Crystal, System, Functional, Remark, NQCC C_Q for ¹⁷O [MHz]
amorphous InGaZnO4 (cooled at 270 K/ps), "O atom (bonded to 1 In, 1 Ga and 2 Zn; to 1 In, 1 Ga and 1 Zn without the defect; 3.51 Å from the defect) at an O vacancy (charge +2; the missing O was bonded to 1 In, 1 Ga and 1 Zn; nearest metals In at 1.9 Å, Zn at 2.0 Å, Ga at 2.5 Å, Ga at 3.1 Å and Ga at 3.3 Å)", LAK on r2SCAN geometries, such values missed their lab check; a learned potential made the glass, -3.27